{"formula": "HfTi2", "sg": "C2/m", "case": "(100) surface, 10.6 Å film", "xc": "DFT-PBE", "average nearest-neighbour interatomic distance [angstrom]": 2.848, "slab thickness d between the centres of the outermost atoms [angstrom]": 9.805, "min. internuclear distance [angstrom]": 2.811}
{"formula": "CuAl5S8 thiospinel", "xc": "HSEsol", "theoretical largest E_g near the Fermi energy [eV]": 2.487, "theoretical electronic gap between occupied and empty levels [eV]": 2.487}
{"formula": "beta-silicon nitride", "sg": "P63/m", "case": "bismuth substitutional on silicon, substitution level 1/12", "xc": "DFT-PBE", "lattice constant a [angstrom]": 7.837, "length of lattice vector c [angstrom]": 2.993, "average nearest-neighbor distance at the 4-coordinate dopant site [angstrom]": 2.128, "change in cell volume per atom [%]": 6.190}
{"formula": "zinc tin antimonide (ZnSnSb2)", "case": "(110)-oriented film, thickness t ≈ 9 Å", "xc": "DFT-PBEsol", "remark": "doubtful: the gap is so narrow that the bands may be crossed or inverted", "theoretical VBM–CBM gap [eV]": 0.03}
{"formula": "monoclinic W2S3Se", "sg": "Cm", "case": "two-dimensional (2D) nanosheet, 1-layer slab", "xc": "HSE06@PBE", "theoretical direct gap E_g,dir [eV]": 2.311}
{"formula": "m-zirconia", "case": "(0 1 0) surface plane, 7.9-Å-thick slab", "xc": "DFT-r2SCAN", "surface formation energy [J/m^2]": 2.57, "expt.": "ZrO2 (monoclinic, P21/c): mean surface energy 1.9 J/m² (surface enthalpy, derived from calorimetric data)"}
{"formula": "gold (Au)", "case": "(111)-oriented film, approximately 7 Å thick, with Ni on the outermost Au sites", "xc": "DFT-r2SCAN", "workfunction [eV]": 4.74}
{"formula": "TaZrSe4", "sg": "C2/c", "case": "Al substituting for Zr, 25% Al", "xc": "PBE+D3(BJ)", "lattice constant a [angstrom]": 12.04, "cell length b [angstrom]": 7.195, "length of lattice vector c [angstrom]": 6.189, "average nearest-neighbor distance at the 6-coordinate dopant site [angstrom]": 2.557, "change in cell volume per atom [%]": -0.394}